DFT results

Mg2SnGeO6 [R3], neutral interstitial germanium, 40-atom cell | RPBE | calculated largest energy gap near the Fermi level 1.854 eV | calculated energy of the lowest unoccupied state relative to the highest occupied state 1.854 eV
ZnIn2TeSe3 [Cm] | DFT (r2SCAN) | hole effective mass (harmonic mean over directions) 0.294 m₀ | formation energy referenced to the I-42m phases of ZnIn2Se4 and ZnIn2Te4 8.287 meV per atom
Al12Sb3PAs8 [Cm] | DFT (PBE) | average distance from P to its 4 nearest neighbors 2.429 Å | average distance from Sb to its 4 nearest neighbors 2.652 Å
willemite-II silicon nitride, substitutional carbon on the nitrogen site, 1 in 16 | DFT-LDA (remark: doubtful: it includes the strain energy of another functional's geometry) | ΔE_sub 3.93 eV